[r2SCAN] cubic YPd4Au3O12 [Im-3, #204]: principal EFG component V_zz at the Au site = -15.2 ×10²¹ V/m², η_Q(Au) = 0.48, Au NQCC (absolute value) = 201 MHz, Au NQR frequency ν_NQR (highest line) = 104 MHz
[HSE06] monoclinic Sr5Co3F19 [Cc, #9]: computed smallest valence-to-conduction band separation at the same k-point = 3.75 eV
[r2SCAN+SOC] monoclinic Na2Cr2VSe6 [C2/m, #12]: m_orb(V) for M ∥ [1 0 −0.07] = -0.038 μB
[r2SCAN] ErGa2/β-Ga2O3 (010): interfacial energy σ = -0.15 J m-2
[r2SCAN] tetragonal Zr2Co2Ir2ZnIn [P-4m2, #115], 193Ir Mössbauer spectroscopy: quadrupole splitting ΔE_Q of Ir = 0.09 mm/s, principal EFG component V_zz at the Ir site = 0.56 ×10²¹ V/m², η_Q(Ir) = 0.34
[r2SCAN] triclinic Rh2IrPt6 [P-1, #2], 193Ir Mössbauer spectroscopy: quadrupole splitting ΔE_Q of Ir = 0.13 mm/s, principal EFG component V_zz at the Ir site = 0.81 ×10²¹ V/m², η_Q(Ir) = 0.54
[r2SCAN] tetragonal BaMg2PtSi [I4mm, #107]: principal EFG component V_zz at the Pt site = -28.0 ×10²¹ V/m², η_Q(Pt) = 0.00
[r2SCAN] Al/F-terminated diamond (100): interfacial energy σ = -3.22 J m-2
[r2SCAN+U shifted to the HSE06 gap] monoclinic Ba5V5O14 [C2/m, #12]: computed absorption onset relative to the band gap = 0.05 eV, direct optical absorption coefficient α at λ = 589 nm = 22 per μm, ideal solar cell efficiency for a 0.5 μm thick absorber with direct absorption only = 29.5 %
[r2SCAN] trigonal LiIrTl2H6 [P-3m1, #164], 193Ir Mössbauer spectroscopy: quadrupole splitting ΔE_Q of Ir = -1.28 mm/s, principal EFG component V_zz at the Ir site = -8.29 ×10²¹ V/m², η_Q(Ir) = 0.00
[r2SCAN+SOC] tetragonal ScFe2NiC [P4/mmm, #123]: Fe orbital moment for magnetization along the c axis = 0.033 μB
[r2SCAN] tetragonal Ca5Si2Sb [I4/mcm, #140]: E_form = -0.81 eV atom⁻¹
[r2SCAN] tetragonal AgGaGeO4 [I-4, #82]: 298 K rms displacement ⟨u_c²⟩^(1/2) of silver atoms = 0.169 angstrom, Ag RMS displacement ⊥ c at 298 K = 0.120 angstrom, 298 K rms displacement ⟨u_c²⟩^(1/2) of gallium atoms = 0.097 angstrom, Ga RMS displacement ⊥ c at 298 K = 0.086 angstrom, 298 K rms displacement ⟨u_c²⟩^(1/2) of germanium atoms = 0.091 angstrom, Ge RMS displacement ⊥ c at 298 K = 0.088 angstrom
[r2SCAN+SOC] orthorhombic MoCrRh4 [Amm2, #38]: anisotropy constant K = 0.39 MJ/m³, MAE = 0.20 meV per magnetic atom
[r2SCAN+SOC] orthorhombic MnCo5 [Cmmm, #65]: orbital magnetic moment of manganese with spins along the b axis = 0.019 μB, Mn orbital moment for magnetization along the c axis = 0.016 μB
[r2SCAN] trigonal InGeIrO6 [P-31c, #163]: principal EFG component V_zz at the Ir site = 8.17 ×10²¹ V/m², η_Q(Ir) = 0.00, Ir NQCC (absolute value) = 161 MHz, Ir NQR frequency ν_NQR (highest line) = 80.6 MHz
[r2SCAN] Sr8ZnIn2 [C2/m]: principal EFG component V_zz at the Zn site = -0.81 ×10²¹ V/m², η_Q(Zn) = 0.98, Zn NQCC (absolute value) = 2.39 MHz, Zn NQR frequency ν_NQR (highest line) = 0.635 MHz, principal EFG component V_zz at the In site = -8.19 ×10²¹ V/m², η_Q(In) = 0.68
[r2SCAN+rVV10] tetragonal AgTe3 [I4/mmm, #139]: hyperbolic window width = 0.40 eV
[r2SCAN] monoclinic CaYNiSe3 [C2/m, #12]: magnetic moment per atom = 0.00 μB per atom
[r2SCAN] orthorhombic Hf2TiIrAu2Al3 [Amm2, #38]: principal EFG component V_zz at the Au site = -10.5 ×10²¹ V/m², η_Q(Au) = 0.83, Au NQCC (absolute value) = 139 MHz, Au NQR frequency ν_NQR (highest line) = 77.0 MHz
[DD-RSH-CAM] monoclinic SiAs, oxygen at the arsenic position (OAs), Wyckoff position 4i (0.33, 0, 0.33): trap level E_t − E_v (−/+) = 0.40 eV, trap depth E_c − E_t (−/+) = 1.18 eV
[r2SCAN+rVV10] orthorhombic YAlSe3 [Cmc21, #36]: per-axis rms displacement of Y atoms from equilibrium at 0 K = 0.043 angstrom, per-axis rms displacement of Al atoms from equilibrium at 0 K = 0.054 angstrom, per-axis rms displacement of Se atoms from equilibrium at 0 K = 0.046 angstrom
[r2SCAN with HSE06 band edges] rhombohedral MgCdO2 [R3m, #160], nickel at the magnesium position (NiMg), growth conditions most conducive to defect formation (remark: further charges may be stable): energy of formation for net charge +1 with the electron chemical potential at the VBM = -0.74 eV, energy of formation for net charge 0 with the electron chemical potential at the VBM = 0.65 eV
[r2SCAN] orthorhombic BaSr3 [Immm, #71]: magnetic moment per atom = 0.00 μB per atom
[r2SCAN] tetragonal CrMnRuSi [I-4m2, #119]: volume per atom = 13.0 Å^3/atom
[r2SCAN with HSE06 band edges] alpha-BiTaO4, tungsten at the tantalum position (WTa), growth conditions most conducive to defect formation (remark: further charges may be stable): defect formation energy with E_F halfway between the VBM and CBM = -0.67 eV
[r2SCAN+SOC] CrFe4Ga [Imma]: orbital magnetic moment of chromium with spins along the b axis = -0.012 μB, Cr orbital moment for magnetization along the a axis = -0.019 μB
[r2SCAN] tetragonal YPd6Au2 [P42/mnm, #136]: principal EFG component V_zz at the Au site = -9.89 ×10²¹ V/m², η_Q(Au) = 0.29, Au NQCC (absolute value) = 131 MHz, Au NQR frequency ν_NQR (highest line) = 66.3 MHz
[r2SCAN] glassy Zr–O (33.3 at.% Zr and 66.7 at.% O), iron at the zirconium position (FeZr), average over sites (remark: the same calculation in HSE06 failed its lab check; a learned potential made the glass): trap level E_t − E_v (−/0) = 0.97 eV, trap level E_t − E_v (2−/−) = 2.83 eV, trap level E_t − E_v (3−/2−) = 4.11 eV
[r2SCAN+SOC] monoclinic WCoNi4 [C2/m, #12]: anisotropy constant K = 1.44 MJ/m³, MAE = 0.61 meV per magnetic atom, magnetocrystalline anisotropy field μ₀H_A = 6.7 T, hardness parameter κ = 2.51, theoretical maximum energy product = 57 kJ/m³
[r2SCAN] monoclinic RbAu(N3)4 [C2/c, #15], 197Au Mössbauer spectroscopy: quadrupole splitting ΔE_Q of Au = 1.97 mm/s, principal EFG component V_zz at the Au site = 18.6 ×10²¹ V/m², η_Q(Au) = 0.06
[r2SCAN] monoclinic RhIr2Ga8 [C2/m, #12], 193Ir Mössbauer spectroscopy: quadrupole splitting ΔE_Q of Ir = 2.59 mm/s, principal EFG component V_zz at the Ir site = 16.1 ×10²¹ V/m², η_Q(Ir) = 0.53